Computed values

5-layer stack of MoS2 in AbA BcB CaC BcB AbA stacking, sites lettered from the bottom, anions in capitals / rev-vdW-DF2 (remark: not checked against measurements) / valence band maximum relative to the vacuum above -5.438 eV / conduction band minimum relative to the vacuum above -4.500 eV
single-layer SnTe with the SnS-type structure, at +1% biaxial strain, relaxed from a polar start / LDA (remark: not checked against measurements) / valence band maximum relative to the vacuum above -4.233 eV / conduction band minimum relative to the vacuum above -3.659 eV
vertical heterostructure of two MoS₂ layers beneath one WS₂ layer, arranged AbA BaB AcA from the bottom up, sites lettered from the bottom, anions in capitals, strained to a common lattice / r2SCAN+rVV10 (remark: not checked against measurements) / valence band maximum relative to the vacuum above (at Γ) -5.556 eV / share of the valence band maximum on layer 1 from the bottom 10 % / share of the valence band maximum on layer 2 from the bottom 48 % / share of the valence band maximum on layer 3 from the bottom 41 % / conduction band minimum relative to the vacuum above (at K) -4.413 eV / share of the conduction band minimum on layer 1 from the bottom 0.00 %
5-layer stack of H-MoTe2 in AbA CaC AbA CaC AbA stacking, sites lettered from the bottom, anions in capitals / rev-vdW-DF2 with spin-orbit coupling (remark: not checked against measurements) / valence band maximum relative to the vacuum above (at K) -4.944 eV / share of the valence band maximum on layer 1 from the bottom 26 % / share of the valence band maximum on layer 2 from the bottom 2 % / share of the valence band maximum on layer 3 from the bottom 44 % / share of the valence band maximum on layer 4 from the bottom 2 % / share of the valence band maximum on layer 5 from the bottom 26 %
5-layer stack of WS2 in AbA BcB AbA BcB CaC stacking, sites lettered from the bottom, anions in capitals / LDA (remark: not checked against measurements) / valence band maximum relative to the vacuum above -5.378 eV / conduction band minimum relative to the vacuum above -4.419 eV
monolayer BN on a polar monolayer of α-In2Se3-type Al2Se3, √7×√7 on √3×√3 cells, rotated by 11°, the polar layer strained to fit, the polar layer's dipole towards BN, which lies on its fourfold side / optB86b-vdW (remark: not checked against measurements) / valence band maximum relative to the vacuum above -4.897 eV / conduction band minimum relative to the vacuum above -3.258 eV
2L BN (parallel, Ab/Bc), at -1% biaxial strain, sites lettered from the bottom, anions in capitals / r2SCAN+rVV10 (remark: not checked against measurements) / valence band maximum relative to the vacuum above (at K) -5.935 eV / share of the valence band maximum on layer 1 from the bottom 100 % / share of the valence band maximum on layer 2 from the bottom 0.00 % / conduction band minimum relative to the vacuum above (at M) -0.771 eV / share of the conduction band minimum on layer 1 from the bottom 39 % / share of the conduction band minimum on layer 2 from the bottom 61 %
an antiparallel bilayer of SnS2 in AbC AcB stacking, at +4% biaxial strain, sites lettered from the bottom, anions in capitals / rev-vdW-DF2 (remark: not checked against measurements) / valence band maximum relative to the vacuum above -6.851 eV / conduction band minimum relative to the vacuum above -5.701 eV
SnS monolayer (SnS structure type), at +2% biaxial strain, relaxed from a polar start / HSE06 on r2SCAN+rVV10 geometries (remark: not checked against measurements) / valence band maximum relative to the vacuum above (at Γ) -5.235 eV / conduction band minimum relative to the vacuum above (at 0.80 of the way from Γ to Y) -2.880 eV
a 4-layer stack of MoSe2 in AbA BcB CaC AbA stacking, sites lettered from the bottom, anions in capitals / rev-vdW-DF2 (remark: not checked against measurements) / valence band maximum relative to the vacuum above -5.304 eV / conduction band minimum relative to the vacuum above -4.381 eV
Janus MoSSe (S-Mo-Se from bottom to top) on monolayer WSe₂ with AbA CaC stacking, sites lettered from the bottom, anions in capitals, strained to a common lattice / optB86b-vdW (remark: not checked against measurements) / valence band maximum relative to the vacuum above -4.565 eV / conduction band minimum relative to the vacuum above -3.956 eV
3-layer stack of InSe in AbbA BccB CbbC stacking, sites lettered from the bottom, anions in capitals / r2SCAN+rVV10 (remark: not checked against measurements) / valence band maximum relative to the vacuum above (at 0.15 of the way from Γ to K) -5.810 eV / share of the valence band maximum on layer 1 from the bottom 27 % / share of the valence band maximum on layer 2 from the bottom 49 % / share of the valence band maximum on layer 3 from the bottom 24 % / conduction band minimum relative to the vacuum above (at Γ) -4.502 eV / share of the conduction band minimum on layer 1 from the bottom 29 %
bilayer 3R-WSe₂ with stacking sequence AbA-BcB from bottom to top, at +4% biaxial strain, sites lettered from the bottom, anions in capitals / LDA (remark: not checked against measurements) / valence band maximum relative to the vacuum above -5.029 eV / conduction band minimum relative to the vacuum above -4.376 eV
stack of MoSe2, WSe2 and WSe2 (bottom to top) in AbA BcB CbC stacking, sites lettered from the bottom, anions in capitals, strained to a common lattice / r2SCAN+rVV10 (remark: not checked against measurements) / valence band maximum relative to the vacuum above (at Γ) -5.147 eV / share of the valence band maximum on layer 1 from the bottom 12 % / share of the valence band maximum on layer 2 from the bottom 61 % / share of the valence band maximum on layer 3 from the bottom 26 % / conduction band minimum relative to the vacuum above (at K) -4.014 eV / share of the conduction band minimum on layer 1 from the bottom 100 %
180°-twisted SnSe₂ bilayer with AbC AcB stacking, under a vertical pressure of 1 GPa, sites lettered from the bottom, anions in capitals / HSE06 on r2SCAN+rVV10 geometries (remark: not checked against measurements) / valence band maximum relative to the vacuum above (at 0.29 of the way from Γ to M) -6.474 eV / share of the valence band maximum on layer 1 from the bottom 57 % / share of the valence band maximum on layer 2 from the bottom 43 % / conduction band minimum relative to the vacuum above (at M) -5.162 eV / share of the conduction band minimum on layer 1 from the bottom 36 % / share of the conduction band minimum on layer 2 from the bottom 64 %
a parallel bilayer of HfS2 in AbC AbC stacking, sites lettered from the bottom, anions in capitals / LDA (remark: not checked against measurements) / valence band maximum relative to the vacuum above -6.367 eV / conduction band minimum relative to the vacuum above -5.490 eV